{"formula": "undercoordinated Si atom with three O neighbours near the interface in model 3 of SiO2 on Si(001)", "case": "3.6 Å into the amorphous SiO2 from interface 2, total charge 0, reaction: Si• + NH3 → Si-NH2 + H", "xc": "r2SCAN", "remark": "one path at one site in one model; the bonds that change differ from those named; the products have a lower arrangement; not checked against measurements", "ΔEFS vs. DB⁰ + NH3(g) [eV]": -0.21}
{"formula": "polar orthorhombic (Pca21) Hf0.5Zr0.5O2 with Er on 6.25% of the cation sites and compensating vacancies on 1.56% of the O sites", "case": "(001)-oriented film, ε = +2% (biaxial), one Hf15Zr15Er2O63 special quasirandom structure, monodomain, x1 along the long cell axis, x3 along P referenced to fluorite", "xc": "r2SCAN+rVV10", "remark": "not checked against measurements", "e33 [C/m2]": -1.97, "e31 [C/m2]": -2.58, "e32 [C/m2]": -1.84, "e15 [C/m2]": -0.48, "e24 [C/m2]": 0.47}
{"formula": "gaseous GaBr", "case": "name: gallium monobromide", "xc": "CCSD(T)//ωB97X-D3(BJ)", "vertical ionisation energy (VIE) [eV]": 9.66}
{"formula": "surface reaction Ru(CH2CHCH2)2* + O* ⟶ Ru(CH2CHCH2)(CH2CHCH)* + OH* on the Ru(0001) slab", "xc": "harmonic transition-state theory on RPBE//rev-vdW-DF2", "remark": "a lower path, on which other bonds change too, may exist; the barrier may be far too high, as the path may not begin at the reactant's lowest pose", "log10(kf/s⁻¹) at 200 °C, per site at unit coverages": -0.7, "log10(kf/s⁻¹) at 300 °C, per site at unit coverages": 1.8, "log10(kf/s⁻¹) at 400 °C, per site at unit coverages": 3.6, "log10 kb (s⁻¹ per site, unit coverages) at 300 °C": 2.5}
{"formula": "(001)-oriented anatase TiO2 after surface hydroxylation (4.7 × 10¹⁴ terminal OH groups/cm²)", "case": "surface Ti atom (bonded to 5 O, and to N of the adsorbate; 1.4 Å below the adsorbate-free surface's top heavy atom) beside reacted Hf(NMe2)4 (turned into C8H25HfN4 (with H from the slab, on O and Ti)), coverage 0.78 × 10¹⁴ cm⁻²", "xc": "r2SCAN+rVV10", "remark": "the real surface's full reconstruction is left out; other products may be lower", "minimum bond distance r_min(Ti–O) [Å]": 1.80, "maximum Ti–O bond length [Å]": 2.16, "bond length between surface Ti and adsorbate N [Å]": 2.17}
{"formula": "β-Si3N4(0001) with a NH2 coverage of 6.0 nm⁻² and a NH coverage of 6.0 nm⁻²", "case": "etch step (*N)2(*NH)Si(NH2) + HF(g) → (*N)(*NH)SiF(NH2) + *NH (HF breaking the Si-N back bond (to *N)), 1.50 nm² supercell", "xc": "transition-state theory on ωB97M-V//r2SCAN+rVV10 with a CCSD(T) cluster correction", "remark": "r2SCAN+rVV10 missed its lab check on barriers; a higher saddle may lie on the way", "log10 of the rate per empty site in s⁻¹ for gas-phase reactant at 1 Torr crossing the barrier at 250 °C": -10.6, "log10 of the rate per empty site in s⁻¹ for gas-phase reactant at 1 Torr crossing the barrier at 600 °C": -5.4, "log10 k_ads→TS (s⁻¹) at 25 °C, adsorbed state as reactant": -20.4, "log10 k_ads→TS (s⁻¹) at 250 °C, adsorbed state as reactant": -6.3, "log10 k_ads→TS (s⁻¹) at 600 °C, adsorbed state as reactant": 1.2}
{"formula": "hydroxylated α-quartz SiO2(0001) (9.7 geminal silanols/nm²)", "case": "ordered monolayer of the silanetriol C12H12O3Si (O-H* + R-Si(OH)3 → O-Si(OH)2R* + H2O, R = biphenyl-4-yl), 3.25 molecules per square nanometre, with 2 in the computational cell", "xc": "optB88-vdW on rev-vdW-DF2 geometries", "remark": "not checked against measurements; the silanes aren't cross-linked", "SAM formation energy per molecule vs the unfunctionalized surface and gas-phase precursor (negative if exothermic) [eV]": -1.39}
{"formula": "low-density non-crystalline InGaZnO4 (mass density 5.53 g/cm³)", "case": "H atom (neighbours Zn at 1.79 Å (which has 4 O), Zn at 1.82 Å (4 O); nearest O at 2.42 and 2.57 Å) with the most spin in its sphere at interstitial H (charge 0; as H on metal; nearest metals Zn at 1.8 Å, Zn at 1.8 Å, Zn at 3.4 Å, Zn at 3.4 Å and Ga at 3.5 Å)", "xc": "LAK on r2SCAN geometries", "remark": "a learned potential made the glass; this form is never the stable one in HSE06", "¹H isotropic hyperfine coupling constant [MHz]": 894, "¹H HFCC (smallest-magnitude principal component) [MHz]": 892, "middle eigenvalue of the ¹H hyperfine matrix (ordered by magnitude) [MHz]": 894, "¹H A-tensor principal value (largest by absolute value) [MHz]": 896}